DFT results

| Compound | System | Functional | Remark | Bond dissociation enthalpy at 298 K [kJ/mol] | Free energy change ΔG for the reaction at 298 K, 1 bar [kJ/mol] | Free energy change ΔG for the reaction at 500 K, 1 bar [kJ/mol] | Free energy change ΔG for the reaction at 700 K, 1 bar [kJ/mol] |
|---|---|---|---|---|---|---|---|
| gas-phase reaction Mn(mmp)2 → Mn(mmp) + mmp | mmp: 1-methoxy-2-methyl-2-propoxo | ωB97M-V//PBE0-D3(BJ) | not checked against measurements | 430.6 | 368 | 323 | 277 |